Simulation summary

* Cs3As7 (space group P1): DFT (r2SCAN) calculated density 3.82 g cm⁻³, energy relative to competing phases 41 meV/atom, crystal binding energy relative to isolated atoms 2.68 eV per atom
* tetragonal H3Y2 (space group P42/mcm): DFT (r2SCAN) calculated density 4.22 g cm⁻³, energy relative to competing phases 33 meV/atom, crystal binding energy relative to isolated atoms 3.74 eV per atom, total density of states (TDOS) at EF 0.31 per eV per atom
* Ag2HgBr4 (space group I-4): DFT (r2SCAN) V/N 31.8 A^3/atom
* cubic InLiPd3 (space group Pm-3m): DFT (r2SCAN) V/N 15.6 A^3/atom
* rhombohedral BaS8Ti4 (space group R-3m): DFT-PBEsol formation energy per atom -1.59 eV per atom
* monoclinic Ba4O12SnTi3 (space group Cm): hybrid DFT (HSE06) calculated band-gap energy 3.87 eV
* trigonal IrLi2N (space group P-3m1): DFT (r2SCAN) calculated density 7.02 g cm⁻³, crystal binding energy relative to isolated atoms 4.11 eV per atom, total density of states (TDOS) at EF 0.18 per eV per atom
* tetragonal BeC4N4Se4Zn (space group P-4): a fit to the RPA's screening (on r2SCAN's bands) range-separation parameter μ 1.14 Å⁻¹
* cubic GaSe3Th3 (space group Pm-3m): DFT (r2SCAN) electron-phonon resistivity at 300 K 30.8 μΩ cm
* MgZn2-type CaCd2: DFT-PBEsol logarithmic average phonon frequency ω_log 10.7 meV, product λ⟨ω²⟩ of EPC constant and mean square phonon frequency 45 meV²
* tetragonal Ba4I2Sb5 (space group I4/mmm): optB86b-vdW calculated density 5.77 g cm⁻³, total density of states (TDOS) at EF 0.607 per eV per atom
* rhombohedral rubidium tribromide (space group R-3m): hybrid DFT (HSE06) calculated minimum direct band gap 3.34 eV